DFT results

## a-HfO2 (6.7 OH/nm²), reaction O-H* + HfCpCl3 → O-HfCl3* + CpH (HfCpCl3 = trichloro(cyclopentadienyl)hafnium) at a full inhibitor layer of aniline (bound by aniline + OH* → C6H6N* + H2O; 4.2 per nm²), supercell area 1.19 nm², p_gas = 10 Pa
transition-state theory on ωB97M-V//r2SCAN+rVV10 results
remark: not checked against measurements; a surface atom is drawn up, over an unknown barrier; from a constrained structure, not a true saddle; one patch of a glass that a learned potential made; the inhibitors move aside, over an unknown barrier; with estimated vibrations
log10 of the rate constant from the adsorbed state in s⁻¹ at 250 °C: -26.2

## clean Cu(111) surface, reaction C2H5S2* → C2H4S + SH* at a full inhibitor layer of 1,2-ethanedithiol (bound by ethanedithiol → C2H5S2* + ½ H2; 6.1 per nm²), slab cell with a surface area of 1.48 nm²
r2SCAN+rVV10 results
d(H–S) of the new bond in the product: 1.36 angstrom

## bare W(110), reaction Si(OH)(OtBu)3 → Si(OtBu)3* + OH* (Si(OH)(OtBu)3 = tris(tert-butoxy)(hydroxy)silane) at a full inhibitor layer of (dimethylamino)trimethylsilane (bound by SiMe3(NMe2) → SiC5H14N* + ½ H2; 2.0 per nm²), 1.48 nm² cell, gas at 10 Pa
transition-state theory on optB88-vdW//r2SCAN+rVV10 results
remark: not checked against measurements; an unconfirmed saddle; its electronic state is in doubt; with estimated vibrations
Arrhenius activation energy of the reaction from the adsorbed state at 250 °C: 3.06 eV
log10 of the rate constant from the adsorbed state in s⁻¹ at 250 °C: -18.0
base-10 logarithm of the reactive sticking coefficient, 250 °C: -27.9

## a-SiO2 (4.1 OH/nm²), reaction AlH3(NMe3) → AlH3* + NMe3 (AlH3(NMe3) = trihydrido(trimethylamine)aluminium) at a full inhibitor layer of (dimethylamino)trimethylsilane (bound by SiMe3(NMe2) + H* → SiC3H9* + C2H7N; 2.8 per nm²), slab cell with a surface area of 1.45 nm²
r2SCAN+rVV10 results
remark: not checked against measurements; one patch of a glass that a learned potential made; the slab has a lower form
overall energy change of reaction from isolated reactants to isolated products: 0.68 eV